According to rSCAN, CaNbNO2 (P4mm) (remark: doubtful: it includes the strain energy of another functional's geometry) has an E_f of -2.5 eV/atom.